formula; space group; system; theory; remark; result
IrO3; R-3c; (11-20) surface; RPBE; relaxed again to a volume 8% larger than its try's; adsorption energy of H by RPBE -1.18 eV
scheelite-type SrMoO4; -; (001) surface; RPBE; relaxed again to a volume 8% larger than its try's; adsorption energy of H by RPBE 1.08 eV
Mn2RuSn3; Cmmm; (001) surface; RPBE; -; "adsorption energy of H by RPBE -0.64 eV; adsorption energy of N by RPBE -0.56 eV; adsorption energy of H less that of N by RPBE -0.079 eV"
Ca3Ni2In3; C2/m; (100) surface; RPBE; -; "adsorption energy of H by RPBE -0.152 eV; adsorption energy of CO by RPBE -0.43 eV; adsorption energy of H less that of CO by RPBE 0.28 eV"